isolated Co adatom at the B-type step (triangular microfacet) on Ir(111)
functional: transition-state theory on PBEsol with r²SCAN+rVV10's prefactor
remark: the same calculation in r2SCAN+rVV10 missed its lab check on barriers
rate per path of hopping on the terrace (25 °C): 1.3e+07 s⁻¹
rate per path of hopping on the terrace (100 °C): 1.5e+08 s⁻¹
rate per path of hopping on the terrace (250 °C): 2.3e+09 s⁻¹
rate per path of hopping on the terrace (400 °C): 1.1e+10 s⁻¹

a single Al adatom at a close-packed step of Ni(100)
functional: transition-state theory on RPBE
remark: the same calculation in r2SCAN+rVV10 missed its lab check on barriers
rate per path of hopping on the terrace (25 °C): 230 s⁻¹
rate per path of hopping on the terrace (100 °C): 29000 s⁻¹
rate per path of hopping on the terrace (250 °C): 7.3e+06 s⁻¹
rate per path of hopping on the terrace (400 °C): 1.6e+08 s⁻¹